DFT results

Formula; Symmetry; System; Theory; Remark; Result
2H-WSe2; P63/mmc; interstitial Ta; HSE06; -; "shortest Ta–Se bond length, q = 0 2.29 angstrom; shortest Ta–Se bond length, q = -2 2.31 angstrom"
orthorhombic GeSe; -; interstitial Ta atom; DD-RSH-CAM; this charge state isn't settled; "shortest Ta–Se bond length, q = +4 2.53 angstrom; shortest Ta–Se bond length, q = +3 2.37 angstrom; shortest Ta–Se bond length, q = +2 2.44 angstrom; shortest Ta–Se bond length, q = +1 2.46 angstrom; shortest Ta–Se bond length, q = -1 2.48 angstrom"